regular Si-Si bond with added N near the interface of Si4O5N2 on Si(001), d_int = 1.0 Å (in Si, from interface #1) / r2SCAN (remark: one site in one model; not checked against measurements) / passivation energy relative to N2 molecules (negative if exothermic) with the Fermi level at Si midgap -0.68 eV / passivation energy with NH3, releasing 3/2 H2 (negative if exothermic, Fermi level at Si midgap) 0.31 eV
oxygen vacancy with an added nitrogen atom near the interface of HfO2 deposited on GaN(0001), Ga-face (0001) GaN/a-HfO2 interface 1, 0.8 Å into the HfO2 / HSE06 (remark: one site in one model; includes a wider rearrangement of the stack; a lower structure may be missing; not checked against measurements) / defect passivation energy with a reservoir of N2 molecules and a mid-gap Fermi level in GaN (negative for an exothermic reaction) 0.21 eV / passivation energy using NH3, liberating 3/2 H2, negative when exothermic, with E_F at gap centre of GaN 1.32 eV